Simulation summary

We ran r²SCAN on D019 MgCd3 and found that its ρ_calc is 7.16 g/cm3, its energy relative to the most stable decomposition products is -4 meV per atom, its atomisation energy per atom is 1.29 eV/atom and its N(EF) is 0.28 per eV per atom.

We ran r²SCAN on LiZnGe [P-6m2] and found that its bulk modulus B0 is 59 GPa.

When Cs2TeF6 [Fm-3m] is calculated with GW (G0W0 from r²SCAN), the calculated bandgap energy is 7.5 eV.

When YRuGe [Pnma] is calculated with r²SCAN, the volume per atom is 19 Å3/atom.

We ran GGA-PBE on BaMgIn [Pnma] and found that its ΔHf is -0.3 eV/atom.

When Ti6InTe [Pm-3] is calculated with GGA-PBE, the ΔHf is -0.2 eV/atom.

When Lu3Rh9Sn3Si2 [P-62m] is calculated with r²SCAN, the ΔHf is -0.9 eV/atom.

We ran r²SCAN on EuBe2As2 [P-3m1] and found that its bulk modulus B0 is 73 GPa.